Computed values

compound & system & theory & remark & carbon-13 contact hyperfine coupling [MHz] & dipolar ¹³C hyperfine coupling constant T (A∥ = a_iso + 2T) [MHz] & net unpaired spin inside the atomic Voronoi polyhedron [electrons] \\
\hline
3C-SiC & F on the C site (FC), 3C polytype, charge +2, spin 1/2, about C3v symmetry, nucleus: C with 4 Si at 1.87 to 1.89 Å, 4.53 Å from the atom with the most spin, mean of 6 alike & DD-PBE0 on HSE06 geometries & probably depends on the cell's size & 15.2 & 0.16 & 0.004 \\